Ge2 P1 Sc6 Te3 (No. 12); PET-OMAD-S (machine-learned potential); shear modulus (Hill average): 52.17 GPa; Young's modulus (Hill average): 127.1 GPa; Poisson's ratio (Hill average): 0.218; longitudinal speed of sound in a polycrystal: 5.277 km/s; transverse speed of sound in a polycrystal: 3.168 km/s; elastic Debye temperature: 372.0 K
Fe5 Pt1 (No. 166); EAM (force field) (remark: not the ground state); shear modulus (Hill average): 23.92 GPa; Young's modulus (Hill average): 67.63 GPa; elastic constant C11: 165.5 GPa; elastic constant C12: 115.7 GPa; elastic constant C13: 111.9 GPa; elastic constant C33: 163.3 GPa
Ag1 Al1 Cu2 (No. 59); PET-OMat-S (machine-learned potential); shear modulus (Hill average): 39.19 GPa; Young's modulus (Hill average): 106.0 GPa; Poisson's ratio (Hill average): 0.352; longitudinal speed of sound in a polycrystal: 4.688 km/s; transverse speed of sound in a polycrystal: 2.242 km/s; elastic Debye temperature: 311.8 K
W2AlInO8 (C2/c); CHGNet 0.3.0 (machine-learned potential); shear modulus (Hill average): 57.92 GPa; Young's modulus (Hill average): 155.7 GPa; highest zone-centre vibration of the computed cell: 680.9 cm⁻¹; energy of mixing from WAlO4 and WInO4 in the I41/a structure: 14.12 meV/atom; Poisson's ratio (Hill average): 0.344; longitudinal speed of sound in a polycrystal: 5.684 km/s
Al1 Au1 S2 (No. 12); HISS; shear modulus (Hill average): 35.97 GPa; Young's modulus (Hill average): 95.51 GPa; Poisson's ratio (Hill average): 0.327; longitudinal speed of sound in a polycrystal: 4.745 km/s; transverse speed of sound in a polycrystal: 2.404 km/s; elastic Debye temperature: 299.5 K
Ni2 P3 V1 (No. 26); MACE-MPA-0 (machine-learned potential); shear modulus (Hill average): 88.69 GPa; Young's modulus (Hill average): 222.8 GPa; Poisson's ratio (Hill average): 0.256; longitudinal speed of sound in a polycrystal: 6.708 km/s; transverse speed of sound in a polycrystal: 3.843 km/s; elastic Debye temperature: 554.6 K
O5 Sr2 Y2 (No. 12); DFT-PBEsol; shear modulus (Hill average): 52.62 GPa; Young's modulus (Hill average): 137.2 GPa; highest zone-centre vibration of the computed cell: 525.1 cm⁻¹; Poisson's ratio (Hill average): 0.304; longitudinal speed of sound in a polycrystal: 6.062 km/s; transverse speed of sound in a polycrystal: 3.218 km/s
Ag1 Hf1 Zn1 (No. 189); MACE-MPA-0 (machine-learned potential); shear modulus (Hill average): 41.54 GPa; Young's modulus (Hill average): 110.8 GPa; elastic constant C11: 180.1 GPa; elastic constant C12: 89.41 GPa; elastic constant C13: 83.90 GPa; elastic constant C33: 135.1 GPa
BaSrCa6Se8 (Imm2); PET-OMat-S (machine-learned potential); shear modulus (Hill average): 28.74 GPa; Young's modulus (Hill average): 70.66 GPa; highest zone-centre vibration of the computed cell: 206.7 cm⁻¹; energy of mixing from BaCa3Se4 and SrCa3Se4 in the Imma structure: 4.271 meV/atom; Poisson's ratio (Hill average): 0.230; longitudinal speed of sound in a polycrystal: 4.544 km/s
MgNi3 (P-4m2); EAM (force field); shear modulus (Hill average): 42.69 GPa; Young's modulus (Hill average): 115.6 GPa; elastic constant C11: 192.6 GPa; elastic constant C12: 92.43 GPa; elastic constant C13: 108.8 GPa; elastic constant C33: 179.3 GPa
PdPtAg2O4 (P2/m); DFT-r2SCAN; shear modulus (Hill average): 36.32 GPa; Young's modulus (Hill average): 100.2 GPa; energy of mixing from PdAgO2 and PtAgO2 in the P2/m structure: 16.50 meV/atom; Poisson's ratio (Hill average): 0.380; longitudinal speed of sound in a polycrystal: 4.562 km/s; transverse speed of sound in a polycrystal: 2.009 km/s
ordered Hf0.25Zr0.75O2 (No. 121); DFT-r2SCAN; shear modulus (Hill average): 69.61 GPa; Young's modulus (Hill average): 186.5 GPa; energy of mixing from HfO2 and ZrO2 in the P42/nmc structure: 0.805 meV/atom; Poisson's ratio (Hill average): 0.339
Al5 Ir6 Zr1 (No. 65); MACE-MPA-0 (machine-learned potential); shear modulus (Hill average): 75.03 GPa; Young's modulus (Hill average): 204.6 GPa; Poisson's ratio (Hill average): 0.363; longitudinal speed of sound in a polycrystal: 5.145 km/s; transverse speed of sound in a polycrystal: 2.385 km/s; elastic Debye temperature: 328.2 K
Co1 Fe1 Pt6 (No. 225); EAM (force field); shear modulus (Hill average): 79.21 GPa; Young's modulus (Hill average): 217.1 GPa; elastic constant C11: 349.9 GPa; elastic constant C12: 242.8 GPa; elastic constant C44: 103.0 GPa; Poisson's ratio (Hill average): 0.370
Ir2 Ta1 (No. 141); PET-OMat-S (machine-learned potential); shear modulus (Hill average): 135.4 GPa; Young's modulus (Hill average): 351.7 GPa; elastic constant C11: 451.1 GPa; elastic constant C12: 242.9 GPa; elastic constant C13: 193.8 GPa; elastic constant C33: 453.9 GPa
ordered GeHf0.5Ti0.5O3 (No. 160); MACE-MPA-0 (machine-learned potential); shear modulus (Hill average): 37.34 GPa; Young's modulus (Hill average): 99.55 GPa; elastic constant C11: 204.6 GPa; elastic constant C12: 108.9 GPa; elastic constant C13: 51.50 GPa; elastic constant C33: 119.6 GPa
Ca2 Rh2 Sb1 (No. 15); PET-OMat-S (machine-learned potential); shear modulus (Hill average): 29.89 GPa; Young's modulus (Hill average): 78.55 GPa; Poisson's ratio (Hill average): 0.314; longitudinal speed of sound in a polycrystal: 4.279 km/s; transverse speed of sound in a polycrystal: 2.227 km/s; elastic Debye temperature: 262.9 K
Al1 Mg3 Zn1 (No. 12); PET-OMat-S (machine-learned potential); shear modulus (Hill average): 10.45 GPa; Young's modulus (Hill average): 29.06 GPa; Poisson's ratio (Hill average): 0.390; longitudinal speed of sound in a polycrystal: 4.632 km/s; transverse speed of sound in a polycrystal: 1.967 km/s; elastic Debye temperature: 242.6 K
CdIn4Sb4S (R3m); SevenNet-0 (machine-learned potential); shear modulus (Hill average): 11.61 GPa; Young's modulus (Hill average): 31.49 GPa; elastic constant C11: 52.64 GPa; elastic constant C12: 28.97 GPa; elastic constant C13: 27.34 GPa; elastic constant C33: 56.96 GPa
Hf6CN5 (Cmmm); PET-MAD-S 1.6 (machine-learned potential); shear modulus (Hill average): 146.9 GPa; Young's modulus (Hill average): 365.5 GPa; Poisson's ratio (Hill average): 0.244; longitudinal speed of sound in a polycrystal: 5.660 km/s; transverse speed of sound in a polycrystal: 3.293 km/s; elastic Debye temperature: 478.1 K
Au1 O1 Rb1 (No. 139); B3LYP; shear modulus (Hill average): 10.86 GPa; Young's modulus (Hill average): 28.58 GPa; elastic constant C11: 47.82 GPa; elastic constant C12: 19.45 GPa; elastic constant C13: 14.36 GPa; elastic constant C33: 42.43 GPa
N1 Zn1 Zr2 (No. 63); PET-MAD-S 1.6 (machine-learned potential); shear modulus (Hill average): 80.89 GPa; Young's modulus (Hill average): 201.8 GPa; Poisson's ratio (Hill average): 0.248; longitudinal speed of sound in a polycrystal: 5.874 km/s; transverse speed of sound in a polycrystal: 3.402 km/s; elastic Debye temperature: 450.4 K
Ge3As2P (C2/m); PET-OMat-S+D3(BJ) (machine-learned potential) (remark: doubtful: it relaxed to a cell whose proportions differ from the given one's by over 8%); shear modulus (Hill average): 33.78 GPa; Young's modulus (Hill average): 79.76 GPa; Poisson's ratio (Hill average): 0.181
Fe5 Ni2 Pd1 Pt2 (No. 47); PET-OMat-S (machine-learned potential); shear modulus (Hill average): 94.60 GPa; Young's modulus (Hill average): 236.2 GPa; Poisson's ratio (Hill average): 0.248; longitudinal speed of sound in a polycrystal: 4.887 km/s; transverse speed of sound in a polycrystal: 2.829 km/s; elastic Debye temperature: 402.3 K